DFT results

With r2SCAN meta-GGA, we obtain for Co2Ni3Pt (R-3m) (remark: metallic, and in good metals electrons carry most of the heat) a B/G ratio of 2.60, a v_l of 5.33 km/s, a speed of sound (transverse waves) of 2.68 km/s, a Debye sound velocity v_D of 3.01 km/s, a θ_D of 397 K and a κ_L,min of 1.2 W/m·K.

Calculations on Ti2Ir2Au (P4/mbm) with r2SCAN meta-GGA (remark: metallic, and in good metals electrons carry most of the heat) yield a B/G ratio of 3.00, a v_l of 4.62 km/s, a speed of sound (transverse waves) of 2.22 km/s, a Debye sound velocity v_D of 2.49 km/s, a θ_D of 295 K and a κ_L,min of 0.80 W/m·K.

Calculations on Zr2Zn2C (R-3m) with r2SCAN meta-GGA (remark: metallic, and in good metals electrons carry most of the heat) yield a B/G ratio of 1.79, a v_l of 5.17 km/s, a speed of sound (transverse waves) of 2.93 km/s, a Debye sound velocity v_D of 3.26 km/s, a θ_D of 380 K and a κ_L,min of 0.94 W/m·K.

Calculations on Na4CrO4 (P-1) with r²SCAN+U yield a B/G ratio of 2.06, a v_l of 5.88 km/s, a speed of sound (transverse waves) of 3.20 km/s, a Debye sound velocity v_D of 3.57 km/s, a θ_D of 446 K and a κ_L,min of 1.2 W/m·K.

With r2SCAN meta-GGA, we obtain for NbNi2Zn3 (P4/mmm) (remark: metallic, and in good metals electrons carry most of the heat) a B/G ratio of 3.05, a v_l of 5.23 km/s, a speed of sound (transverse waves) of 2.50 km/s, a Debye sound velocity v_D of 2.81 km/s, a θ_D of 356 K and a κ_L,min of 1.0 W/m·K.

Calculations on YRhGa3 (Pm-3m) with r2SCAN meta-GGA (remark: metallic, and in good metals electrons carry most of the heat) yield a B/G ratio of 1.95, a v_l of 5.03 km/s, a speed of sound (transverse waves) of 2.77 km/s, a Debye sound velocity v_D of 3.09 km/s, a θ_D of 355 K and a κ_L,min of 0.88 W/m·K.

Calculations on Nb8Sn (I4/mmm) with r2SCAN meta-GGA (remark: metallic, and in good metals electrons carry most of the heat) yield a B/G ratio of 5.17, a v_l of 4.93 km/s, a speed of sound (transverse waves) of 1.94 km/s, a Debye sound velocity v_D of 2.19 km/s, a θ_D of 247 K and a κ_L,min of 0.70 W/m·K.

Calculations on Hf5N4 (I4/m) with r2SCAN meta-GGA (remark: metallic, and in good metals electrons carry most of the heat) yield a B/G ratio of 1.86, a v_l of 5.52 km/s, a speed of sound (transverse waves) of 3.09 km/s, a Debye sound velocity v_D of 3.43 km/s, a θ_D of 437 K and a κ_L,min of 1.2 W/m·K.

With r2SCAN meta-GGA, we obtain for HgP2 (P2_1/c) a B/G ratio of 2.00, a v_l of 4.03 km/s, a speed of sound (transverse waves) of 2.21 km/s, a Debye sound velocity v_D of 2.46 km/s, a θ_D of 257 K and a κ_L,min of 0.58 W/m·K.

Calculations on (C2H10N2)Br2 (C2/m) with r²SCAN+rVV10 yield a B/G ratio of 2.23, a v_l of 3.72 km/s, a speed of sound (transverse waves) of 1.97 km/s, a Debye sound velocity v_D of 2.20 km/s, a θ_D of 300 K and a κ_L,min of 0.89 W/m·K.

With r2SCAN meta-GGA, we obtain for Ta6O13 (C2/m) (remark: metallic, and in good metals electrons carry most of the heat) a B/G ratio of 3.64, a v_l of 5.58 km/s, a speed of sound (transverse waves) of 2.50 km/s, a Debye sound velocity v_D of 2.82 km/s, a θ_D of 354 K and a κ_L,min of 1.0 W/m·K.

Calculations on Rh2IrSn4 (C2/m) with r2SCAN meta-GGA (remark: metallic, and in good metals electrons carry most of the heat) yield a B/G ratio of 3.04, a v_l of 3.81 km/s, a speed of sound (transverse waves) of 1.82 km/s, a Debye sound velocity v_D of 2.05 km/s, a θ_D of 221 K and a κ_L,min of 0.54 W/m·K.

With r2SCAN meta-GGA, we obtain for LaNiPdSn2 (P4/nmm) (remark: metallic, and in good metals electrons carry most of the heat) a B/G ratio of 3.16, a v_l of 4.13 km/s, a speed of sound (transverse waves) of 1.95 km/s, a Debye sound velocity v_D of 2.19 km/s, a θ_D of 235 K and a κ_L,min of 0.58 W/m·K.

Calculations on La6Sb3AsSe2 (C2/m) with r²SCAN+rVV10 (remark: metallic, and in good metals electrons carry most of the heat) yield a B/G ratio of 1.76, a v_l of 4.27 km/s, a speed of sound (transverse waves) of 2.43 km/s, a Debye sound velocity v_D of 2.70 km/s, a θ_D of 254 K and a κ_L,min of 0.51 W/m·K.

With r2SCAN meta-GGA, we obtain for La4IrPt (C2/m) (remark: metallic, and in good metals electrons carry most of the heat) a B/G ratio of 3.18, a v_l of 2.58 km/s, a speed of sound (transverse waves) of 1.21 km/s, a Debye sound velocity v_D of 1.37 km/s, a θ_D of 128 K and a κ_L,min of 0.28 W/m·K.

Calculations on TlCu2O2 (Imma) with r2SCAN meta-GGA yield a B/G ratio of 5.30, a v_l of 3.10 km/s, a speed of sound (transverse waves) of 1.20 km/s, a Debye sound velocity v_D of 1.37 km/s, a θ_D of 165 K and a κ_L,min of 0.50 W/m·K.

With r²SCAN+rVV10, we obtain for ZnInGaTeS3 (P1) a B/G ratio of 1.93, a v_l of 4.04 km/s, a speed of sound (transverse waves) of 2.24 km/s, a Debye sound velocity v_D of 2.49 km/s, a θ_D of 255 K and a κ_L,min of 0.56 W/m·K.

Calculations on NiZn3 (P63/mmc) with r2SCAN meta-GGA (remark: metallic, and in good metals electrons carry most of the heat) yield a B/G ratio of 2.69, a v_l of 4.88 km/s, a speed of sound (transverse waves) of 2.43 km/s, a Debye sound velocity v_D of 2.73 km/s, a θ_D of 349 K and a κ_L,min of 1.0 W/m·K.

With r²SCAN+rVV10, we obtain for BaAg2SnSe2S2 (C2) a B/G ratio of 2.47, a v_l of 3.35 km/s, a speed of sound (transverse waves) of 1.72 km/s, a Debye sound velocity v_D of 1.92 km/s, a θ_D of 193 K and a κ_L,min of 0.43 W/m·K.

Calculations on Zn2MnTe3 (Cc) with r²SCAN+rVV10 yield a B/G ratio of 2.52, a v_l of 3.70 km/s, a speed of sound (transverse waves) of 1.89 km/s, a Debye sound velocity v_D of 2.11 km/s, a θ_D of 205 K and a κ_L,min of 0.44 W/m·K.

Calculations on (NH4)2MgF4 (P2_1/c) with r²SCAN+rVV10 yield a B/G ratio of 2.20, a v_l of 6.37 km/s, a speed of sound (transverse waves) of 3.39 km/s, a Debye sound velocity v_D of 3.79 km/s, a θ_D of 580 K and a κ_L,min of 1.9 W/m·K.

Calculations on La3Mg3PdPt2 (P-62m) with r2SCAN meta-GGA (remark: metallic, and in good metals electrons carry most of the heat) yield a B/G ratio of 2.91, a v_l of 3.68 km/s, a speed of sound (transverse waves) of 1.78 km/s, a Debye sound velocity v_D of 2.01 km/s, a θ_D of 208 K and a κ_L,min of 0.49 W/m·K.

With r2SCAN meta-GGA, we obtain for MoGaAl4 (P6_322) (remark: metallic, and in good metals electrons carry most of the heat) a B/G ratio of 1.29, a v_l of 7.31 km/s, a speed of sound (transverse waves) of 4.52 km/s, a Debye sound velocity v_D of 4.98 km/s, a θ_D of 599 K and a κ_L,min of 1.5 W/m·K.

With r2SCAN meta-GGA, we obtain for CsLiFeS2 (Cmme) a B/G ratio of 1.53, a v_l of 3.96 km/s, a speed of sound (transverse waves) of 2.34 km/s, a Debye sound velocity v_D of 2.60 km/s, a θ_D of 271 K and a κ_L,min of 0.59 W/m·K.